ZrGe2 in I4/mmm; PET-OMAD-S (machine-learned potential); energy relative to the P6222 phase 170.7 meV per atom